Simulation summary

crystal	space group	case	theory	remark	total magnetic moment per atom [μB/atom]	measured
MnCoPt$_{2}$Ni$_{2}$	P2/m	(001) surface, 19.0 Å thick layer	DFT-LDA	-	1.13	-
Fe$_{3}$Si	P6$_{3}$/mmc	(0001) surface, 6.1 Å thick layer	r²SCAN	-	1.94	-
Zr$_{5}$MnSb$_{2}$	I4/mcm	(100) surface, 11.0 Å thick layer	HSE	-	0.15	-
CoNiGe	P-62m	(10-10) surface, 17.1 Å thick layer	r²SCAN	-	0.42	-
GdYSc$_{2}$O$_{6}$	Pmn2$_{1}$	-	r²SCAN	-	0.70	-
MnNb$_{2}$S$_{6}$	C2/m	2D form, layer number N = 1	rVV10	not the ground state	0.32	-
SrFeB	P4/nmm	(100) surface, 3.7 Å thick layer	r²SCAN	doubtful	0.55	-
Cs$_{2}$NaTiCl$_{6}$	Fm-3m	-	vdW-DF2	-	0.10	-
Fe$_{3}$Al	P6$_{3}$/mmc	-	BLYP	-	1.63	Fe3Al (Fm-3m): saturation moment per atom 1.3 μB
MoPt$_{6}$Ni$_{5}$	Immm	(001) surface, 5.7 Å thick layer	r²SCAN	doubtful	0.37	-
Ca$_{2}$Cr$_{3}$O$_{8}$	C2/m	(110) surface, 10.2 Å thick layer	r²SCAN	-	0.46	-
CoNi	P-3m1	(10-11) surface, 6.2 Å thick layer	GGA-PBEsol	-	1.21	-
KNaGdTaO$_{5}$	P4/nmm	(100) surface, 5.6 Å thick layer	HISS	-	0.78	-
LaCeCuO$_{4}$	Cmcm	-	GGA-PBEsol	-	0.07	-
BiMnSe3	P21/m	(010) surface, 3.6 Å film	HSE	-	0.80	-
VFe$_{8}$Pd$_{3}$	Pmmm	-	GGA-PBEsol	doubtful	1.58	-
Ti5Co4Al	P4/mmm	(110) surface, 6.1 Å film	GGA-PBEsol	-	0.00	-
Co$_{5}$Pt$_{4}$	I4/mmm	-	r²SCAN	-	1.28	-
SmOBr	P4/nmm	-	TM	-	1.67	-
MnAu$_{3}$	-	thin (0001)-oriented layer, thickness of about 9 Å, with substitution of the outermost Au by Pd	HSE	-	1.22	-
NdSbTe	P4/nmm	(001) surface, 9.2 Å thick layer	r²SCAN	-	1.00	-
RuIrCo3	-	(010) film, about 7 Å thick (on the ordered crystal's own axes), with Rh for the outermost Co	HSE	-	1.01	-
B19 TiAu	Pmma	(100) surface, 4.6 Å thick layer	HSE12s	doubtful: the cells may be in different spin or electronic states, so their differences needn't come from the stated change	0.98	-
BaMnP	P4/nmm	-	MS1	-	0.56	-